{"formula": "Cu3Ge (copper germanide)", "sg": "I4/mmm, no. 139", "case": "(100) surface, 7.3 Å film", "xc": "PBEsol", "computed electronic band gap [eV]": 0.00}
{"formula": "Pt5Ag7", "sg": "Pm", "case": "neutral Ag vacancy (site 6 of 7), 36-atom cell", "xc": "PBEsol", "electronic density of states near the Fermi level (within about 0.4 eV) [states/eV per atom]": 0.534}
{"formula": "Pd10Mn", "sg": "C2/m, no. 12", "xc": "SevenNet-l3i5 (machine-learned potential)", "shear modulus (VRH average) [GPa]": 56.91, "Young's modulus (Voigt–Reuss–Hill average) [GPa]": 151.4, "VRH Poisson's ratio": 0.330, "polycrystalline longitudinal sound velocity [km s⁻¹]": 4.499, "transverse sound velocity v_t of the polycrystalline aggregate [km s⁻¹]": 2.267, "Debye temperature from elastic wave velocities [K]": 305.1}
{"formula": "Pt2IrRuLa8", "sg": "P2/m, no. 10", "case": "Ag dopant on a Pt site, 1 in 8", "xc": "rev-vdW-DF2", "remark": "doubtful: it includes the strain energy of another functional's geometry", "substitutional energy [eV]": 2.19}
{"formula": "PtRhSr2N", "sg": "P4/mmm, no. 123", "case": "As dopant on a N site, 1 in 6", "xc": "HISS", "electronic density of states near the Fermi level (within about 0.4 eV) [states/eV per atom]": 0.206}
{"formula": "NbZrCN", "sg": "Pmm2, no. 25", "case": "O dopant on a N site (next to 4 Nb and 2 Zr), 1 in 8", "xc": "r2SCAN", "substitutional energy [eV]": -1.79}
{"formula": "Bi2InSc3O4", "sg": "Amm2, no. 38", "xc": "PBEsol", "computed electronic band gap [eV]": 0.00}
{"formula": "Al5Ga3P4As4", "sg": "R3m, no. 160", "xc": "r2SCAN", "lattice parameter a [Å]": 3.940, "c-axis length [Å]": 77.19}
{"formula": "tetragonal strontium cobalt tungstate", "case": "(100) surface, 11.0 Å film", "xc": "HSE06", "remark": "not the ground state; doubtful: this k-mesh is coarse for a metal", "ionisation energy [eV]": 5.58}
{"formula": "LuFrS2", "sg": "R-3m, no. 166", "case": "(11-20) surface, 4.0 Å film", "xc": "HSE06", "mean nearest-neighbor separation [Å]": 2.839, "slab thickness between the outermost nuclei [Å]": 2.953, "shortest interatomic distance d_min [Å]": 2.558}
{"formula": "In4Ga3As4Sb3", "sg": "R3m", "case": "Te substituting for As (next to 4 Ga), 8.33% Te", "xc": "r2SCAN", "remark": "doubtful: the k-mesh, or the interpolation on it, may be too coarse", "doped-site bond distance d_avg, averaged over the 4 nearest neighbours [Å]": 2.819}
{"formula": "TaMo7N8", "sg": "Cm", "xc": "r2SCAN", "lattice parameter a [Å]": 10.06, "b-axis lattice constant [Å]": 5.751, "c-axis length [Å]": 5.629}